Calculations on a neutral Vac_Pd center in Ir1 Pd1 Ti6 (Pm3̄) (32-atom simulation cell, with respect to the elemental phases) with OFR2 (remark: doubtful: it includes the strain energy of another functional's geometry) yield a defect formation energy of 4.17 eV.
With HISS, we obtain for the Cu2 Ge1 Te4 Tl2(110) surface (Fmm2) (d_slab = 8.3 Å) an ionization potential (IP) of 5.78 eV.